Computed values

| crystal | symmetry | case | theory | result |
|---|---|---|---|---|
| orthorhombic strontium orthostannate | Cmce | (100) biaxial strain, ε = -2% | MACE-MPA-0+D3(BJ) (machine-learned potential) | lowest Γ-point phonon frequency excluding acoustic modes (imaginary reported as negative) -42.80 cm-1 |
| Pb2Zn2STe2Se | Pm | - | PBEsol | lowest Γ-point phonon frequency excluding acoustic modes (imaginary reported as negative) 24.72 cm-1 |
| SrAuSi3 | I4mm | - | HISS+SOC | DOS near E_F (about ±0.2 eV) 0.171 states/eV per atom |
| tetragonal ordered Mg0.5Cd0.5Se | P-4m2 | - | HSEsol | calculated band gap 2.3 eV |